DFT results

Task: estimate the PBEsol on r2SCAN geometries result for aluminum diffusion by exchange with a vacancy in Ti2CN (I41/amd, tetragonal) (alloy with ordered site occupancy, diffusing atom at a Ti lattice site, forming a pair with a missing Ti atom) (remark: not checked against measurements; activation energies built on it missed their lab check).
Answer: 3D migration barrier 4.37 eV and E_saddle,max (solute hops) − E_min (solute–vacancy pair) 2.60 eV

Q: What does r2SCAN meta-GGA give for Ge migration by the vacancy mechanism in NiAl (Pm-3m) (on Ni's site, paired with a vacancy of Ni) (remark: not checked against measurements; an upper bound; activation energies built on it missed their lab check)?
A: The 3D migration barrier is 2.70 eV and the E_saddle,max (solute hops) − E_min (solute–vacancy pair) is 1.94 eV.

Q: What does RPBE give for the aluminum adatom on the aluminum-terminated (110) face of D0_22-type Al3Nb (non-reconstructed surface, lowest-γ termination) (remark: the same calculation in r2SCAN missed its lab check on pure metals' adatoms)?
A: The migration barrier along [-110] is 0.84 eV, the activation energy Q for [-110] diffusion, formation plus migration, at exact stoichiometry and 300 °C is 1.41 eV, the energy barrier to migration at right angles to [-110] is 0.94 eV and the activation energy for diffusion perpendicular to [-110] (formation + migration), stoichiometric crystal at 300 °C is 1.51 eV.

Q: What does DFT (PBEsol) give for tungsten diffusing interstitially in zinc-blende silicon carbide (path: the lowest for long-range travel, charge +1) (remark: not checked against measurements)?
A: The E_m is 1.43 eV, the ΔV_m (> 0 if the migration barrier rises under compression) is -2.6 Å3, the rate of change of the diffusion barrier with equibiaxial tensile strain in the (001) plane, lowest value over orientations is 26 meV/%, the strain derivative of the migration barrier for biaxial strain in the (001) plane (tensile positive), maximum over orientations is 88 meV/%, the lowest (signed) strain coefficient of the migration energy among orientations, under uniaxial tension along [110] is -2 meV/% and the maximum strain derivative of the migration barrier over orientations, uniaxial stress along [110] (tensile strain positive) is 62 meV/%.